Simulation summary

PdCo2Fe (P4/mmm); PBEsol; lowest optical phonon at the zone centre (negative if imaginary) 139.1 cm⁻¹